Sr₃Mg₃In₂Ga (P6̄2m, hexagonal) by GGA-PBEsol => volume 29 Å³ per atom